[r2SCAN+rVV10] amorphous porous organosilicate (SiCOH) with a 2:3 molar ratio of methyl groups to silicon (Si27C18O45H54 structural model), reaction Si-O + H2 → Si-H + H-O of one molecule with one Si-O bond, at one 1.63 Å bond picked as typical, with the attacked Si bonded to 3 O and 1 C, and the leaving O to 2 Si at an angle of 133° to the bond, with the molecule beside it, before it reacts (remark: the glass is a bond-switching model): leaving-group distance d(Si–O_lg) at the attacked Si = 1.63 Å, distance of the molecule's attacking hydrogen atom from the attacked silicon atom = 4.70 Å, distance between the molecule's attacking and transferred hydrogen atoms = 0.75 Å, distance d(O–H) between the leaving and transferred atoms = 5.10 Å